DFT results

Task: estimate the DD-PBE0 on HSE06 geometries result for a Fe–Sc defect pair (FeGa–ScGa) in wurtzite gallium(III) nitride (charge +1, spin 2, about C1 symmetry, nucleus: Ga with 4 N at 1.93 to 1.99 Å, 3.19 Å from the atom with the most spin).
Answer: nuclear quadrupole coupling constant (NQCC) of gallium-69 15.7 MHz and atomic spin population (Voronoi partitioning) 0.013 electrons

Task: estimate the DD-PBE0 on HSE06 geometries result for an Ir atom occupying a Ga lattice site (IrGa) in monoclinic gallia (charge +2, spin 1, on the Ga site with 6 O at a mean 2.00 Å, about Cs symmetry, nucleus: Ga with 4 O at 1.81 to 1.94 Å, 3.39 Å from the atom with the most spin).
Answer: nuclear quadrupole coupling constant (NQCC) of gallium-69 31.4 MHz and atomic spin population (Voronoi partitioning) 0.005 electrons